Computed values

PBEsol ΔSCF on r²SCAN+rVV10 geometries gives a surface Al atom (bonded to 3 N, and to N of the adsorbate; 0.1 Å below the adsorbate-free surface's top heavy atom) beside intact adsorbed N2 on clean AlN(10-10) (adsorbed at an areal density of 1.08/nm²) (remark: its lab check passed, but had no case like this; its calibration, in a metal, may not carry over) a core-level Al 2p3/2 binding energy (from the vacuum level of the adsorbate-free surface, calibrated to one measured line) of 78.29 eV.

PBEsol ΔSCF on r²SCAN+rVV10 geometries gives a surface Al atom (bonded to 4 O, and to Cl of the adsorbate; 1.5 Å below the adsorbate-free surface's top heavy atom) beside reacted HCl (split into Cl (on Al) and H (on O)) on a-Al2O3 with OH coverage of 7.2 nm⁻² (adsorbed at an areal density of 0.90/nm²) (remark: its lab check passed, but had no case like this; one small patch, and a learned potential made the glass; the surface is metastable, as it has a lower form; its calibration, in a metal, may not carry over; other products may be lower) a core-level Al 2p3/2 binding energy (from the vacuum level of the adsorbate-free surface, calibrated to one measured line) of 79.64 eV.

RPBE ΔSCF on r²SCAN+rVV10 geometries gives a surface Al atom (bonded to 6 Al, and to N of the adsorbate; 0.6 Å above the adsorbate-free surface's top heavy atom) beside the adsorbed product of the step SiMe3(NMe2) → SiMe3* + NMe2* on pristine Al(111) (adsorbed at an areal density of 0.91/nm²) (remark: its lab check passed, but had no case like this; the product may have lower forms) a core-level Al 2p3/2 binding energy (from the Fermi level, calibrated to one measured line) of 72.78 eV and a core-level Al 2p3/2 binding-energy shift (relative to the substrate's own line) of 0.14 eV.

RPBE ΔSCF on r²SCAN+rVV10 geometries predicts that a surface Al atom (bonded to 6 Ru and 2 Al, and to 2 F of the adsorbate; 0.2 Å above the adsorbate-free surface's top heavy atom) beside reacted SF6 (split into F3S (on Ru), 2 × F (on Al and Ru) and F (on Al)) on bare RuAl(110) (coverage 1.00 per nm²) (remark: its lab check passed, but had no case like this; its calibration, in a metal, may not carry over; other products may be lower) has a core-level Al 2p3/2 binding energy (from the Fermi level, calibrated to one measured line) of 73.06 eV.

RPBE ΔSCF on r²SCAN+rVV10 geometries predicts that a surface Al atom (bonded to 6 Ni and 2 Al, and to Cl of the adsorbate; 0.2 Å above the adsorbate-free surface's top heavy atom; one of 2 alike) beside intact adsorbed InCl3 on clean NiAl(110) (adsorbed at an areal density of 1.08/nm²) (remark: its lab check passed, but had no case like this; its calibration, in a metal, may not carry over) has a core-level Al 2p3/2 binding energy (from the Fermi level, calibrated to one measured line) of 72.93 eV.